First-principles data

optB86b-vdW predicts that fcc gold has an average DOS within approximately ±0.2 eV of the Fermi level of 0.289 states/eV per atom, a ⟨v_F⟩ of 13.31 10⁵ m/s, a G_Hill of 21.39 GPa, a Young's modulus (Voigt–Reuss–Hill average) of 61.42 GPa, a C11 of 174.8 GPa and a C12 of 151.4 GPa. Experimentally, it has a shear modulus of 27 GPa (polycrystal, pure, annealed), a Young's modulus of 78 GPa (fcc), a C11 of 191 GPa (cubic, single crystal, 298 K, adiabatic) and a C12 of 157 GPa (single crystal, 298 K, adiabatic). rSCAN gives AuBe5-type LuCu₅ (biaxial ε_∥ = +2%, (001) plane) a computed energy gap of 0.00 eV.